Simulation summary

Mo$_2$WTaSe$_8$ (#25), I substitutional on Se (I$_\text{Se}$) (next to 1 Mo and 2 W), 1 in 16 by rev-vdW-DF2 -> substitutional energy 1.1 eV
SrBa$_3$H$_6$N$_2$Se$_{12}$ (#174), P substitutional on Se (P$_\text{Se}$) (2-fold site), 1 in 12 by PET-OMat-S+D3(BJ) (machine-learned potential) -> substitutional energy 0.7 eV